First-principles data

r2SCAN+rVV10 predicts that the (001) surface of Zn2AuInTe4 (I-42m) has a surface energy σ of 0.48 J m-2.

r2SCAN meta-GGA gives the (10-14) surface of Nd3Dy3Pb2C2 (R-3m) a surface energy σ of 1.18 J m-2.

r2SCAN meta-GGA predicts that the (001) surface of Hf4Si3AsTe4 (Pmm2) has a surface energy σ of 0.06 J m-2.

r2SCAN meta-GGA predicts that the Al6TeO12(11-23) surface (R-3) has a surface energy σ of 1.68 J m-2.